Task: estimate the LDA result for Au2AgGa [R-3m, #166].
Answer: density of electronic states g(E) within roughly 0.2 eV on either side of the Fermi level 0.298 states/eV per atom and mean magnitude of the group velocity on the Fermi surface 9.614 10⁵ m/s

Q: What does PBEsol give for double perovskite K2LiAlH6 (+1.6% equibiaxial strain in (001)) (remark: without LO-TO splitting)?
A: The maximum zone-center phonon frequency (no LO-TO splitting) is 1463 cm^-1.

Task: estimate the mTASK result for RaMgSbH [P3m1, #156] (remark: doubtful).
Answer: harmonic mean of the directional hole effective masses 0.485 m_0

Q: What does PBEsol give for MgV2O6 [C2/m] (-2.4% uniaxial strain along [100]) (remark: doubtful: a label or description may not fit the structure that was computed)?
A: The first-shell Mg bond distance (max.) is 2.190 angstrom and the mean transverse strain ε_trans is 0.077 %.